Calculated properties

Formula & Space group & Case & Theory & Result \\
\hline
V2CP MAX phase & P63/mmc & (11-20) surface, 4.6 Å film & PBEsol & mean distance to the nearest neighbour 2.068 Å; distance between the film's outermost nuclei 3.477 Å; shortest distance between two atoms 1.956 Å \\
monoclinic WMo2S6 & Cm & atomically thin sheet, layer count 1 & PBE+D3(BJ) & mean distance to the nearest neighbour 2.403 Å; height between the outermost atoms 3.145 Å; lattice constant a 3.155 Å; lattice constant b 16.39 Å \\
orthorhombic WMoN & Imma & (110) facet, 5.9-Å-thick slab & PBEsol & mean distance to the nearest neighbour 1.996 Å; distance between the film's outermost nuclei 4.870 Å; shortest distance between two atoms 1.911 Å \\
rhombohedral CdPSe3 & R-3 & atomically thin sheet, layer count 1 & rev-vdW-DF2 & mean distance to the nearest neighbour 2.340 Å; height between the outermost atoms 3.584 Å; lattice constant a 6.556 Å \\
monoclinic TaZrS4 & P2/m & atomically thin sheet, 4L & PBE+D3(BJ) & mean distance to the nearest neighbour 2.484 Å; height between the outermost atoms 20.28 Å; mean spacing of the layers 5.740 Å \\
HfPdAl & F-43m & (110) surface, 10.9 Å film & PBEsol & mean distance to the nearest neighbour 2.586 Å; distance between the film's outermost nuclei 8.500 Å; shortest distance between two atoms 2.537 Å \\
Sc2VN3 & - & slab model of the (10-10) surface, film thickness ~8 Å, {211}-oriented with respect to the parent cubic axes, In in place of the outermost Sc & PBE & mean distance to the nearest neighbour 2.040 Å; height between the outermost atoms 8.117 Å; distance from a replaced site to the nearest atom of the rest of the film 2.366 Å \\
hexagonal YPtGa & P-62m & (10-10) facet, 12.6-Å-thick slab & r2SCAN & mean distance to the nearest neighbour 2.727 Å; distance between the film's outermost nuclei 11.17 Å; shortest distance between two atoms 2.624 Å \\